With DFT-r2SCAN, we obtain for MnFeS₂ in P4̄m2, no. 115 a density of 3.61 g/cm³, an energy above competing phases of 30 meV/atom and a cohesive energy of 4.25 eV/atom.
Calculations on ScAu2Ga in Fm-3m with DFT-r2SCAN yield a net magnetic moment of 0.0 μB/atom.
Calculations on Cr₂TiSe₄ in C2/m, no. 12 with DFT-r2SCAN yield a largest atomic moment of 3.16 μB, a magnetisation of 0.66 T, a size of the spin polarisation at Fermi level of 100 % and a lead of parallel spins over the best other order of 28 meV per magnetic atom.
With DFT-r2SCAN, we obtain for Fe₉Rh₇ in Pm3̄m, no. 221 a calculated band gap of 0.0 eV.
Calculations on Rb₂AgNbS₄ in Fddd, no. 70 with DFT-HSE06 yield a calculated band gap of 3.1 eV.
With DD-RSH-CAM with spin-orbit coupling, we obtain for MgB₂Se₄ in I4̄, no. 82 a calculated band gap of 3.7 eV.
With DFT-r2SCAN, we obtain for Nd₄N₂Se₃ in C2/c, no. 15 (remark: 4f levels left out) a calculated band gap of 1.7 eV.
With DFT-HSE06, we obtain for LiBH₄ in Fdd2, no. 43 a calculated band gap of 7.4 eV.
With DFT-r2SCAN, we obtain for ThCr2Si2-type RbCo₂Se₂ a volume of 22 Å³/atom.
Calculations on LiCrSe₂ in I4₁/amd, no. 141 with DFT-PBE yield a volume of 19 Å³/atom.
Calculations on Be2CrF6 in I4/m (element: Cr) with PBEsol+U+V (U and V by linear response) yield a largest moment of an atom by PBEsol+U+V of 2.99 μB.
With DFT-r2SCAN, we obtain for Cr6ZnAs6Te in R3m a net magnetic moment of 0.0 μB/atom.
Calculations on LuVB4 in Cmmm with DFT-r2SCAN yield a volume of 10 Å³/atom.
Calculations on Ba₂MnTcO₆ in P3̄m1, no. 164 with DFT-r2SCAN yield a net magnetic moment of 0.0 μB/atom.
Calculations on cubic Rb₂KHoF₆ with DFT-r2SCAN yield a formation energy of -3.6 eV/atom.
Calculations on rock-salt CsI with r2SCAN+rVV10 yield a density of 3.82 g/cm³ and a cohesive energy of 2.88 eV/atom. As measured, CsI (CsCl type, Pm-3m) has a density of 4.51 g/cm³. As measured, CsI (Pm-3m) has a cohesive energy of 128.3 kcal/mol (298 K).
With DFT-PBE, we obtain for Na₂PbO₃ in C2/m, no. 12 a net magnetic moment of 0.0 μB/atom.
Calculations on MgSn(CO₃)₂ in R3̄, no. 148 with DFT-r2SCAN yield a volume of 11 Å³/atom.
Calculations on Mg(SO₃F)₂·2H₂O in P2₁/c, no. 14 with r2SCAN+rVV10 yield a density of 2.24 g/cm³, an energy above competing phases of 29 meV/atom and a cohesive energy of 4.14 eV/atom.
Calculations on In6IrO12 in R-3 with DFT-r2SCAN yield a formation energy of -1.6 eV/atom.
Calculations on beta-NbON with DFT-r2SCAN yield an electronic permittivity by r2SCAN of 9.31.
With a study of an altermagnet's splitting in HSE06 (with r2SCAN+U's k-mesh correction), we obtain for FeCrO₂(OH)₂ in Cc, no. 9 (remark: from a coarse k-mesh) a mean altermagnetic splitting in HSE06 of 0.044 eV.
With DFT-HSE06, we obtain for TmBiO₃ in R3̄, no. 148 (remark: 4f levels left out) a calculated least direct gap of 4.37 eV.
With a study of an altermagnet's splitting in HSE06 (with r2SCAN's k-mesh correction), we obtain for NaLi₂FeAs₂ in I4̄2d, no. 122 (remark: from a coarse k-mesh) a mean altermagnetic splitting in HSE06 of 0.036 eV.